Calculated properties

We ran G0W0@ωB97X-D3(BJ)//ωB97X-D3(BJ) on gaseous InCl3(NHMe2) (name: trichloro(dimethylamine)indium) and found that its binding energy of occupied level 1, counted from the highest, with levels of like energy grouped is 11.3 eV.

When gaseous SiEt(NMe2) (name: (dimethylamido)(ethyl)silicon) is calculated with G0W0@ωB97X-D3(BJ)//ωB97X-D3(BJ), the binding energy of occupied level 1, counted from the highest, with levels of like energy grouped is 8.1 eV, the binding energy of occupied level 2, counted from the highest, with levels of like energy grouped is 9.3 eV, the binding energy of occupied level 3, counted from the highest, with levels of like energy grouped is 11.2 eV, the binding energy of occupied level 4, counted from the highest, with levels of like energy grouped is 12.5 eV, the binding energy of occupied level 5, counted from the highest, with levels of like energy grouped is 12.7 eV and the binding energy of occupied level 6, counted from the highest, with levels of like energy grouped is 13.4 eV.

We ran G0W0@ωB97X-D3(BJ)//ωB97X-D3(BJ) on gaseous BCl(OiPr) (name: chloro(isopropoxo)boron) (remark: not checked against measurements) and found that its binding energy of occupied level 1, counted from the highest, with levels of like energy grouped is 8.4 eV, its binding energy of occupied level 2, counted from the highest, with levels of like energy grouped is 11.6 eV, its binding energy of occupied level 3, counted from the highest, with levels of like energy grouped is 11.9 eV, its binding energy of occupied level 4, counted from the highest, with levels of like energy grouped is 12.2 eV, its binding energy of occupied level 5, counted from the highest, with levels of like energy grouped is 12.5 eV and its binding energy of occupied level 6, counted from the highest, with levels of like energy grouped is 12.7 eV.

We ran G0W0@ωB97X-D3(BJ)//ωB97X-D3(BJ) on gaseous Mn(EtCp) (name: (ethylcyclopentadienyl)manganese) (remark: not checked against measurements) and found that its binding energy of occupied level 1, counted from the highest, with levels of like energy grouped is 6.9 eV, its binding energy of occupied level 2, counted from the highest, with levels of like energy grouped is 8.1 eV, its binding energy of occupied level 3, counted from the highest, with levels of like energy grouped is 8.3 eV, its binding energy of occupied level 4, counted from the highest, with levels of like energy grouped is 8.5 eV, its binding energy of occupied level 5, counted from the highest, with levels of like energy grouped is 8.8 eV and its binding energy of occupied level 6, counted from the highest, with levels of like energy grouped is 11.9 eV.

We ran G0W0@ωB97X-D3(BJ)//ωB97X-D3(BJ) on gaseous Cu(NMe2) (name: (dimethylamido)copper) (remark: not checked against measurements) and found that its binding energy of occupied level 1, counted from the highest, with levels of like energy grouped is 7.1 eV, its binding energy of occupied level 2, counted from the highest, with levels of like energy grouped is 8.9 eV, its binding energy of occupied level 3, counted from the highest, with levels of like energy grouped is 10.3 eV, its binding energy of occupied level 4, counted from the highest, with levels of like energy grouped is 10.5 eV, its binding energy of occupied level 5, counted from the highest, with levels of like energy grouped is 11.3 eV and its binding energy of occupied level 6, counted from the highest, with levels of like energy grouped is 12.3 eV.

When gaseous Zn(allyl)Cl (name: (allyl)chlorozinc) is calculated with G0W0@ωB97X-D3(BJ)//ωB97X-D3(BJ), the binding energy of occupied level 1, counted from the highest, with levels of like energy grouped is 9.2 eV.

We ran G0W0@ωB97X-D3(BJ)//ωB97X-D3(BJ) on gaseous AlH(NH2) (name: amidohydridoaluminium) (remark: not checked against measurements) and found that its binding energy of occupied level 1, counted from the highest, with levels of like energy grouped is 8.0 eV, its binding energy of occupied level 2, counted from the highest, with levels of like energy grouped is 10.1 eV, its binding energy of occupied level 3, counted from the highest, with levels of like energy grouped is 11.7 eV, its binding energy of occupied level 4, counted from the highest, with levels of like energy grouped is 12.3 eV, its binding energy of occupied level 5, counted from the highest, with levels of like energy grouped is 14.8 eV and its binding energy of occupied level 6, counted from the highest, with levels of like energy grouped is 15.2 eV.

When gaseous Al(CH2Ph)Cl2 (name: (benzyl)dichloroaluminium) is calculated with G0W0@ωB97X-D3(BJ)//ωB97X-D3(BJ), the binding energy of occupied level 1, counted from the highest, with levels of like energy grouped is 8.8 eV.

When gaseous ReO(NMe2) (name: (dimethylamido)oxorhenium) is calculated with G0W0@ωB97X-D3(BJ)//ωB97X-D3(BJ) (remark: not checked against measurements), the binding energy of occupied level 1, counted from the highest, with levels of like energy grouped is 7.0 eV, the binding energy of occupied level 2, counted from the highest, with levels of like energy grouped is 8.2 eV, the binding energy of occupied level 3, counted from the highest, with levels of like energy grouped is 8.3 eV, the binding energy of occupied level 4, counted from the highest, with levels of like energy grouped is 8.7 eV, the binding energy of occupied level 5, counted from the highest, with levels of like energy grouped is 10.0 eV and the binding energy of occupied level 6, counted from the highest, with levels of like energy grouped is 10.5 eV.

When gaseous SbOF3 (name: trifluorooxoantimony) is calculated with G0W0@ωB97X-D3(BJ)//ωB97X-D3(BJ), the binding energy of occupied level 1, counted from the highest, with levels of like energy grouped is 12.5 eV.

We ran G0W0@ωB97X-D3(BJ)//ωB97X-D3(BJ) on gaseous Mo(C2Me2)(CO)4 (name: (2-butyne)tetracarbonylmolybdenum) (remark: not checked against measurements) and found that its binding energy of occupied level 1, counted from the highest, with levels of like energy grouped is 7.4 eV, its binding energy of occupied level 2, counted from the highest, with levels of like energy grouped is 8.1 eV, its binding energy of occupied level 3, counted from the highest, with levels of like energy grouped is 9.2 eV, its binding energy of occupied level 4, counted from the highest, with levels of like energy grouped is 10.3 eV, its binding energy of occupied level 5, counted from the highest, with levels of like energy grouped is 10.4 eV and its binding energy of occupied level 6, counted from the highest, with levels of like energy grouped is 13.7 eV.

When gaseous GaH(NMe3) (name: hydrido(trimethylamine)gallium) is calculated with G0W0@ωB97X-D3(BJ)//ωB97X-D3(BJ), the binding energy of occupied level 1, counted from the highest, with levels of like energy grouped is 7.0 eV.

When gaseous Mg(CF3)2 (name: bis(trifluoromethyl)magnesium) is calculated with G0W0@ωB97X-D3(BJ)//ωB97X-D3(BJ), the binding energy of occupied level 1, counted from the highest, with levels of like energy grouped is 11.0 eV.

When gaseous Al(iBu)Cl2 (name: dichloro(isobutyl)aluminium) is calculated with G0W0@ωB97X-D3(BJ)//ωB97X-D3(BJ), the binding energy of occupied level 1, counted from the highest, with levels of like energy grouped is 10.5 eV.

We ran G0W0@ωB97X-D3(BJ)//ωB97X-D3(BJ) on gaseous ZnF(OH) (name: fluoro(hydroxo)zinc) and found that its binding energy of occupied level 1, counted from the highest, with levels of like energy grouped is 11.8 eV.

When gaseous TaOF (name: fluorooxotantalum) is calculated with G0W0@ωB97X-D3(BJ)//ωB97X-D3(BJ) (remark: not checked against measurements; spin-contaminated), the binding energy of occupied level 1, counted from the highest, with levels of like energy grouped is 8.3 eV, the binding energy of occupied level 2, counted from the highest, with levels of like energy grouped is 12.7 eV, the binding energy of occupied level 3, counted from the highest, with levels of like energy grouped is 12.9 eV, the binding energy of occupied level 4, counted from the highest, with levels of like energy grouped is 13.0 eV, the binding energy of occupied level 5, counted from the highest, with levels of like energy grouped is 15.9 eV and the binding energy of occupied level 6, counted from the highest, with levels of like energy grouped is 16.7 eV.

We ran G0W0@ωB97X-D3(BJ)//ωB97X-D3(BJ) on gaseous Mo(NtBu)Br (name: bromo(tert-butylimido)molybdenum) (remark: not checked against measurements) and found that its binding energy of occupied level 1, counted from the highest, with levels of like energy grouped is 8.0 eV, its binding energy of occupied level 2, counted from the highest, with levels of like energy grouped is 8.9 eV, its binding energy of occupied level 3, counted from the highest, with levels of like energy grouped is 10.0 eV, its binding energy of occupied level 4, counted from the highest, with levels of like energy grouped is 10.1 eV, its binding energy of occupied level 5, counted from the highest, with levels of like energy grouped is 10.4 eV and its binding energy of occupied level 6, counted from the highest, with levels of like energy grouped is 10.5 eV.

We ran G0W0@ωB97X-D3(BJ)//ωB97X-D3(BJ) on gaseous ZrCp2Cl2 (name: dichlorobis(cyclopentadienyl)zirconium) (remark: not checked against measurements) and found that its binding energy of occupied level 1, counted from the highest, with levels of like energy grouped is 8.8 eV, its binding energy of occupied level 2, counted from the highest, with levels of like energy grouped is 9.3 eV, its binding energy of occupied level 3, counted from the highest, with levels of like energy grouped is 10.0 eV, its binding energy of occupied level 4, counted from the highest, with levels of like energy grouped is 10.6 eV, its binding energy of occupied level 5, counted from the highest, with levels of like energy grouped is 11.2 eV and its binding energy of occupied level 6, counted from the highest, with levels of like energy grouped is 11.5 eV.

When gaseous ZnEt(NH2) (name: amido(ethyl)zinc) is calculated with G0W0@ωB97X-D3(BJ)//ωB97X-D3(BJ), the binding energy of occupied level 1, counted from the highest, with levels of like energy grouped is 9.0 eV.

We ran G0W0@ωB97X-D3(BJ)//ωB97X-D3(BJ) on gaseous SnH3I (name: trihydridoiodotin) and found that its binding energy of occupied level 1, counted from the highest, with levels of like energy grouped is 9.8 eV.

We ran G0W0@ωB97X-D3(BJ)//ωB97X-D3(BJ) on gaseous SiHBr (name: bromosilylene) and found that its binding energy of occupied level 1, counted from the highest, with levels of like energy grouped is 9.4 eV, its binding energy of occupied level 2, counted from the highest, with levels of like energy grouped is 11.4 eV, its binding energy of occupied level 3, counted from the highest, with levels of like energy grouped is 12.8 eV and its binding energy of occupied level 4, counted from the highest, with levels of like energy grouped is 16.9 eV.

When gaseous P(NH2) (name: amidophosphorus) is calculated with G0W0@ωB97X-D3(BJ)//ωB97X-D3(BJ) (remark: not checked against measurements; a ground state's spin is unsure), the binding energy of occupied level 1, counted from the highest, with levels of like energy grouped is 7.8 eV, the binding energy of occupied level 2, counted from the highest, with levels of like energy grouped is 9.2 eV, the binding energy of occupied level 3, counted from the highest, with levels of like energy grouped is 11.1 eV, the binding energy of occupied level 4, counted from the highest, with levels of like energy grouped is 12.3 eV, the binding energy of occupied level 5, counted from the highest, with levels of like energy grouped is 12.3 eV and the binding energy of occupied level 6, counted from the highest, with levels of like energy grouped is 13.7 eV.

We ran G0W0@ωB97X-D3(BJ)//ωB97X-D3(BJ) on gaseous CoOCl2 (name: dichlorooxocobalt) (remark: not checked against measurements) and found that its binding energy of occupied level 1, counted from the highest, with levels of like energy grouped is 11.6 eV, its binding energy of occupied level 2, counted from the highest, with levels of like energy grouped is 11.7 eV, its binding energy of occupied level 3, counted from the highest, with levels of like energy grouped is 12.0 eV, its binding energy of occupied level 4, counted from the highest, with levels of like energy grouped is 12.0 eV, its binding energy of occupied level 5, counted from the highest, with levels of like energy grouped is 12.3 eV and its binding energy of occupied level 6, counted from the highest, with levels of like energy grouped is 12.3 eV.

When gaseous AsI3 (name: arsenic triiodide) is calculated with G0W0@ωB97X-D3(BJ)//ωB97X-D3(BJ), the binding energy of occupied level 1, counted from the highest, with levels of like energy grouped is 9.4 eV, the binding energy of occupied level 2, counted from the highest, with levels of like energy grouped is 9.6 eV, the binding energy of occupied level 3, counted from the highest, with levels of like energy grouped is 10.5 eV, the binding energy of occupied level 4, counted from the highest, with levels of like energy grouped is 11.9 eV, the binding energy of occupied level 5, counted from the highest, with levels of like energy grouped is 12.6 eV and the binding energy of occupied level 6, counted from the highest, with levels of like energy grouped is 18.2 eV.